LiNa2F4 [Fd-3m, #227]
functional: SevenNet-l3i5 (machine-learned potential)
remark: without LO-TO splitting
highest phonon wavenumber at q = 0 (without LO–TO splitting): 372 cm⁻¹

B3AlN4 [Amm2, #38]
functional: DFT (PBEsol)
remark: without LO-TO splitting
highest phonon wavenumber at q = 0 (without LO–TO splitting): 1070 cm⁻¹